Simulation summary

When P63/mmc Hf3Al3C5(0001) on C2/c Ta2O5(100) is calculated with r2SCAN+rVV10 with HSE06 band edges (remark: this method failed a lab check: a barrier's change between two metals on one substrate), the Schottky barrier to the conduction band is 0.35 eV and the Schottky barrier to the valence band is 4.34 eV.

We ran r2SCAN+rVV10 with HSE06 band edges on a fcc aluminum (110) contact to tetragonal Si3Ge (112) [diamond structure (110)] (remark: this method failed a lab check: a barrier's change between two metals on one substrate) and found that its Schottky barrier to the conduction band is 0.62 eV and its Schottky barrier to the valence band is 0.21 eV.

We ran r2SCAN with HSE06 band edges on PtIn2 on Si(001) (remark: this method failed its lab check) and found that its Schottky barrier to the conduction band is 0.73 eV and its Schottky barrier to the valence band is 0.39 eV.

We ran r2SCAN with HSE06 band edges on scandium phosphide deposited on aluminum antimonide (001) (remark: this method failed its lab check) and found that its Schottky barrier to the conduction band is 0.88 eV and its Schottky barrier to the valence band is 0.69 eV.

When a hexagonal SrAg5 (0001) contact to cubic silicon (111) is calculated with r2SCAN+rVV10 with HSE06 band edges (remark: this method failed a lab check: a barrier's change between two metals on one substrate), the Schottky barrier to the conduction band is 0.67 eV and the Schottky barrier to the valence band is 0.45 eV.

We ran r2SCAN with HSE06 band edges on Er3Si5 deposited on silicon (111), with P segregated at the interface (remark: this method failed its lab check; 4f levels left out) and found that its Schottky barrier to the conduction band is 0.15 eV and its Schottky barrier to the valence band is 0.97 eV.

When a cubic FeNi3 (110) contact to silicon carbide (110) [F-43m] is calculated with r2SCAN+rVV10 with HSE06 band edges (remark: this method failed a lab check: a barrier's change between two metals on one substrate), the Schottky barrier to the conduction band is 0.86 eV and the Schottky barrier to the valence band is 1.36 eV.

We ran r2SCAN+rVV10 with HSE06 band edges on rhodium (001)/lithium oxide (111) and found that its Schottky barrier to the conduction band is 4.17 eV.

We ran r2SCAN with HSE06 band edges on ScRe2 deposited on gallium nitride (0001) (remark: this method failed its lab check) and found that its Schottky barrier to the conduction band is -0.69 eV and its Schottky barrier to the valence band is 3.85 eV.

We ran r2SCAN with HSE06 band edges on Os on InP(110) (remark: this method failed a lab check: a barrier's change between two contacts on one III–V crystal; this method failed a lab check: a barrier's change between two nitrides or other such compounds on Si or Ge) and found that its Schottky barrier to the conduction band is -0.13 eV and its Schottky barrier to the valence band is 1.47 eV.

When a hexagonal palladium monotelluride (10-10) contact to trirutile magnesium bismuthate (110) is calculated with r2SCAN+rVV10 with HSE06 band edges (remark: this method failed a lab check: a barrier's change between two metals on one substrate), the Schottky barrier to the conduction band is -0.90 eV and the Schottky barrier to the valence band is 1.96 eV.

When a tetragonal ditantalum silicide (101) contact to tetragonal lithium hydroxide (001) is calculated with r2SCAN+rVV10 with HSE06 band edges (remark: this method failed a lab check: a barrier's change between two metals on one substrate), the Schottky barrier to the conduction band is 0.69 eV and the Schottky barrier to the valence band is 5.50 eV.